DFT results

rSCAN gives an ultrathin sheet of NbSSe (lattice parameters set to MoSSe values) a density of states N(E) averaged over approximately E_F ± 0.2 eV of 0.863 states/eV per atom.